First-principles data

CaAs2P (space group #2), (100) surface / r²SCAN+rVV10 / IP 3.63 eV
NaNd5Se8 (space group I-4) / r²SCAN+rVV10 / volume per atom 25.2 Å³/atom
UNiIr (space group #74) / DFT-r2SCAN / net magnetic moment μ 0.62 μB per atom
MgZnNiTi3O9 (space group #143) / r²SCAN+U / volume per atom 10.2 Å³/atom
Sr2ZnS3 (space group #62), substitutional P on the S site (PS) / r²SCAN, against HSE06's band edges / EC − ED 2.59 eV / deepest defect energy level (above the VBM or below the CBM, whichever is closer) 1.39 eV / dopant acceptor level above the VBM 1.39 eV
Y3ScO6 (space group #206) / r²SCAN+rVV10 / rigidity modulus 69 GPa / modulus of elasticity in tension 181 GPa
hexagonal InGaO3 / r²SCAN+rVV10 / energy of the self-trapped hole level above the valence band maximum 1.50 eV / self-trapping energy EST of a hole 0.57 eV
Zr2GeN (space group #194), (10-10) surface / the study of adsorption in HSE06 (starting from r²SCAN's structures) / ΔE_H* (HSE06) -0.22 eV
Lu2IrGa8 (space group P4/mmm), (113) surface / RPBE / RPBE molecular adsorption energy of N2 -0.24 eV
Co2TiGa (space group #225) / r²SCAN, from the Fermi surface / ⟨ωp⟩ 3.79 eV
PbTi2O6 (space group Pbcn) / DFT-r2SCAN / rigidity modulus 75 GPa / modulus of elasticity in tension 199 GPa
WSe2 (space group P63/mmc), interstitial Ni / the study of a defect (r²SCAN+rVV10, against HSE06's band edges) / E_f(defect) at EF = (EV + EC)/2 for the most favorable chemical potentials 1.11 eV / formation energy of the interstitial with the Fermi level at midgap, referenced to the pure element 1.11 eV
Cu2CdSiSe3S (space group #31) / DFT-r2SCAN / B0 69 GPa
HfTi2N (space group P63/mmc), (10-12) surface / DFT-r2SCAN / work function 3.77 eV
distorted infinite-layer CaFeO2 / DFT-HSE06 / calculated bandgap 2.81 eV
ZrCoBi (space group F-43m) / r²SCAN+rVV10 / calculated smallest direct band-gap energy Eg,dir 1.90 eV / bandgap calculated with spin–orbit coupling (SOC) 1.11 eV